DFT results

Al<sub>2</sub>NiCo<sub>5</sub> (I4/mmm) by HSE → enthalpy of formation -0.37 eV/atom
Ba2Sn3PbO6 (P1) by GGA-PBEsol → shear modulus (VRH average) 18.06 GPa, VRH Young's modulus 46.63 GPa, highest Γ-point phonon frequency of the simulation cell 578.4 1/cm, ΔE<sub>mix</sub> vs. C2/c BaSn<sub>2</sub>O<sub>3</sub> and C2/c BaPb<sub>2</sub>O<sub>3</sub> -3.790 meV/atom, ν (Hill average) 0.291, longitudinal wave velocity of the polycrystalline aggregate 3.121 km/s
Pb2CsFrF6 (Fm-3m, #225) by GGA-PBEsol → volume per atom 22.4 Å^3/atom
PdWHf<sub>2</sub> (P4/mmm), +4.5% uniaxial strain along [110] by HSE → density of states within about 0.2 eV of the Fermi energy 0.572 states/eV per atom, average v<sub>F</sub> 4.936 10⁵ m/s, ΔE vs. the undeformed cell 21.32 meV/atom, applied uniaxial stress (σ > 0 for tension) 8.192 GPa